First-principles data

According to DFT (PBEsol), pyrite-type iridium(IV) oxide (-1% biaxial strain in the (111) plane) has an energy relative to the unstrained cell of 3.732 meV/atom and a mean in-plane stress, positive in tension of -6.361 GPa.

At the r2SCAN meta-GGA level, PdNi3Ge2Si2 (Pm) shows a formation energy of -0.37 eV/atom.